Zn_Hf point defect close to the interface of amorphous HfO2 on amorphous InGaZn4O7, interface 1, depth 1.7 Å into a-HfO2, 7 oxygen neighbors | TASK (remark: one site in one model; shallow levels aren't counted; includes a wider rearrangement of the stack) | lowest-formation-energy charge state with the Fermi level at the valence band edge of amorphous InGaZn4O7 -1 e | q(EF = E_CBM), a-InGaZn4O7 -2 e
N_O point defect close to the interface of amorphous Al2O3 on amorphous InGaZn4O7, interface 1, depth 2.2 Å into a-InGaZn4O7, 4 zinc neighbors | r²SCAN (remark: one site in one model; shallow levels aren't counted; includes a wider rearrangement of the stack; a more oxidized form may be more stable) | lowest-formation-energy charge state with the Fermi level at the valence band edge of amorphous InGaZn4O7 5 e | q(EF = E_CBM), a-InGaZn4O7 -1 e